DFT results

According to HSE06, Sn2Ti2S3Te5 (P3m1) (remark: doubtful: it includes the strain energy of another functional's geometry) has a heat of formation of -0.40 eV per atom.

At the r2SCAN level, SrAg2AuGa4 (I4/mmm) (+3.6% uniaxial strain along [001]) shows a mean density of states in a window of roughly ±0.4 eV centred on EF of 0.367 states/eV per atom and an axial stress under uniaxial loading (tensile positive) of 1.446 GPa.

At the SevenNet-l3i5 (machine-learned potential) level, Zn7Cu (Fmmm) (biaxially strained by -3% in the (010) plane) shows a mean atomic volume of 14.2 Å3/atom.

According to HISS, zinc tin antimonide (I-42d) has a mean atomic volume of 31.1 Å3/atom.

According to MACE-MPA-0 (machine-learned potential), Sc5IrGa2 (I4/mmm) has a Voigt–Reuss–Hill shear modulus of 26.86 GPa, a Hill Young's modulus EH of 73.12 GPa, an elastic modulus C11 of 124.1 GPa, an elastic modulus C12 of 59.99 GPa, an elastic modulus C13 of 77.24 GPa and an elastic modulus C33 of 112.9 GPa.

At the PET-OMat-S (machine-learned potential) level, ZrAgZn2 (Fm-3m) shows a longitudinal wave velocity of the polycrystalline aggregate of 4.381 km/s, a transverse sound velocity vt of the polycrystalline aggregate of 2.211 km/s and a θD from elastic constants of 286.8 K.

At the PBEsol+DMFT level, Pt3Fe3Cu2 (Cmmm) shows a computed electronic band gap of 0.00 eV.

At the HSE06 level, In2GaBNP3 (P1) (biaxially strained by -2% in the (010) plane) shows a lattice parameter along the a axis of 5.168 angstrom, a b lattice parameter of 5.354 angstrom, a lattice constant c of 6.000 angstrom, a density of 5.099 g cm⁻³, a mean nearest-neighbour distance of 1.943 angstrom and a minimum first-shell distance around In of 2.187 angstrom.